Computed values

Task: estimate the detailed balance with unit sticking on rev-vdW-DF2 result for atomic Cl adsorbed on Al-terminated Al3Ta(110) (remark: this method missed its lab check on binding energies).
Answer: log10 of the desorption rate constant in s⁻¹ at 200 °C -27.0, log10 of the desorption rate constant in s⁻¹ at 300 °C -19.8 and log10 of the desorption rate constant in s⁻¹ at 400 °C -14.8

Q: What does detailed balance with unit sticking on rev-vdW-DF2 give for cyclo-CH₂CH₂CH₂CH₂CH₂ adsorbed on Rh(211) (remark: this method missed its lab check on binding energies)?
A: The log10 of the desorption rate constant in s⁻¹ at 200 °C is 8.8, the log10 of the desorption rate constant in s⁻¹ at 300 °C is 10.1 and the log10 of the desorption rate constant in s⁻¹ at 400 °C is 11.0.